Compound & Space group & System & Theory & Work function [eV] \\
\hline
VMoN2 & P63/mmc & (10-10) surface, 12.1 Å film & PBE & 4.57 \\
monoclinic Ti$_6$GaAl$_5$(001) surface & #12 & 17.8 Å film & PBEsol & 4.11 \\